DFT results

Ag2InGaTe4 [I-42m], (001) surface, ending in half a plane of Ag over 2 Te; r²SCAN+rVV10; tensile surface stress τ averaged over in-plane directions: 0.1 N/m
La5Si4 [P41212], (100) surface, ending in Si over LaSi; DFT (r2SCAN); tensile surface stress τ averaged over in-plane directions: 1.0 N/m
Ta$_{5}$S$_{8}$ [P6$_{3}$/mmc, #194], (10$\bar{1}$0) surface, outermost layer a half-occupied layer of Ta, subsurface 2 S; DFT (r2SCAN); tensile surface stress τ averaged over in-plane directions: 0.8 N/m
Be [P6$_{3}$/mmc, #194], (0001) surface, outermost layer Be, subsurface Be; DFT (r2SCAN); tensile surface stress τ averaged over in-plane directions: 3.5 N/m
C14H18O12S2Zn [P-1], (010) surface, ending in H (out of H3O) over O, H, H2O (out of H3O) and H; r²SCAN+rVV10; tensile surface stress τ averaged over in-plane directions: 0.0 N/m
La$_{3}$Sn [Pm$\bar{3}$m, #221], (110) surface, outermost layer a half-occupied layer of La, subsurface LaSn; DFT (r2SCAN); tensile surface stress τ averaged over in-plane directions: 0.5 N/m
ilmenite-type AgSbO$_{3}$, (0001) surface, outermost layer Ag, subsurface 3 O; DFT (r2SCAN); tensile surface stress τ averaged over in-plane directions: -1.5 N/m
CdZnSe$_{2}$ [Pnma, #62], (015) surface, outermost layer Zn, subsurface Se; r²SCAN+rVV10; tensile surface stress τ averaged over in-plane directions: 0.6 N/m
LuNiO$_{3}$ [Imma, #74], (100) surface, outermost layer a half-occupied layer of O, subsurface LuNiO; DFT (r2SCAN); tensile surface stress τ averaged over in-plane directions: 2.6 N/m
BaMg2P2 [I4/mmm], (103) surface, ending in Mg over P; DFT (r2SCAN); tensile surface stress τ averaged over in-plane directions: 1.1 N/m
Ti5TaC6 [C2/m], (131) surface, ending in Ti5TaC6 over Ti5TaC6; DFT (r2SCAN); tensile surface stress τ averaged over in-plane directions: 3.7 N/m
La$_{2}$HfSe$_{5}$ [Pnma, #62], (100) surface, outermost layer Se, subsurface Se and 2 La; DFT (r2SCAN); tensile surface stress τ averaged over in-plane directions: 0.0 N/m
SrGa$_{2}$Te$_{4}$ [Cccm, #66], (010) surface, outermost layer a half-occupied layer of Sr, subsurface Te; r²SCAN+rVV10; tensile surface stress τ averaged over in-plane directions: -0.2 N/m
MgZn$_{2}$O$_{3}$ [Imm2, #44], (100) surface, outermost layer MgZn$_{2}$O$_{3}$, subsurface MgZn$_{2}$O$_{3}$; DFT (r2SCAN); tensile surface stress τ averaged over in-plane directions: -0.8 N/m
Mn$_{2}$HfWO$_{8}$ [Cmmm, #65], (010) surface, outermost layer 2 O, subsurface Mn$_{2}$HfWO$_{4}$; r²SCAN+U; tensile surface stress τ averaged over in-plane directions: 0.6 N/m
BeSnSb2 [I-42d], (001) surface, ending in half a plane of Sb over BeSn; r²SCAN+rVV10; tensile surface stress τ averaged over in-plane directions: 0.8 N/m
SrPdPt [Imma, #74], (011) surface, outermost layer a half-occupied layer of Pd, subsurface Sr; DFT (r2SCAN); tensile surface stress τ averaged over in-plane directions: 2.6 N/m
Sr$_{2}$IrSi$_{3}$ [Fmmm, #69], (111) surface, outermost layer 2 Si, subsurface 2 Sr; DFT (r2SCAN); tensile surface stress τ averaged over in-plane directions: 0.3 N/m
CaAl2Ge2 [P-3m1], (0001) surface, ending in half a plane of Ca over Ge; DFT (r2SCAN); tensile surface stress τ averaged over in-plane directions: -0.4 N/m
ErNi4Au (100) [F-43m, cubic], a half layer of Au termination above 2 Ni; DFT (r2SCAN); tensile surface stress τ averaged over in-plane directions: 1.3 N/m
9R-BaRuO$_{3}$, (10$\bar{1}$1) surface, outermost layer a half-occupied layer of BaO, subsurface Ba; DFT (r2SCAN); tensile surface stress τ averaged over in-plane directions: 0.6 N/m
MoSi2-type Hf$_{2}$Cu, (001) surface, outermost layer a half-occupied layer of Cu, subsurface Hf; DFT (r2SCAN); tensile surface stress τ averaged over in-plane directions: 1.2 N/m
Y$_{3}$PtAl$_{3}$Ge$_{2}$ [P$\bar{6}$2m, #189], (10$\bar{1}$0) surface, outermost layer Y, subsurface Ge; DFT (r2SCAN); tensile surface stress τ averaged over in-plane directions: 1.6 N/m
Zr$_{5}$BN$_{4}$ [I4/m, #87], (310) surface, outermost layer Zr$_{5}$BN$_{4}$, subsurface Zr$_{5}$BN$_{4}$; DFT (r2SCAN); tensile surface stress τ averaged over in-plane directions: 2.8 N/m